{"compound": "InGaZnO4", "space_group": "P2/m", "system": "Ga on Zn's site next to N on O's site, Ga and Zn ordered in rows, charge +1, spin 1/2, on the O site with 2 Ga and 2 Zn at a mean 2.03 Å, about Cs symmetry", "method": "HSE06", "total gallium spin population [electrons]": -0.02, "total indium spin population [electrons]": 0.00, "total nitrogen spin population [electrons]": 0.85, "total oxygen spin population [electrons]": 0.16, "total zinc spin population [electrons]": 0.02}
{"compound": "zinc-blende GaP", "space_group": "F-43m", "system": "O on P's site, charge 0, spin 1/2, about C3v symmetry", "method": "r2SCAN on HSE06 geometries", "total gallium spin population [electrons]": 0.59, "total oxygen spin population [electrons]": 0.10, "total phosphorus spin population [electrons]": 0.31}
{"compound": "β-Ga₂O₃", "system": "complex of a substitutional magnesium impurity at the gallium site and a hydrogen interstitial, charge state +1, total spin 1/2, Ga site with CN = 6 (avg. Ga–O 2.00 Å), point group ≈ C1", "method": "PBEsol on HSE06 geometries", "total gallium spin population [electrons]": -0.01, "total hydrogen spin population [electrons]": 0.00, "total magnesium spin population [electrons]": 0.00, "total oxygen spin population [electrons]": 1.02}
{"compound": "alpha-GaN", "system": "complex of a substitutional germanium impurity at the gallium site and a missing gallium atom, defect charge +1, electron spin 3/2, point symmetry ~C1", "method": "HSE06", "remark": "the ground state is unsure", "total gallium spin population [electrons]": -0.03, "total germanium spin population [electrons]": 0.00, "total nitrogen spin population [electrons]": 3.04}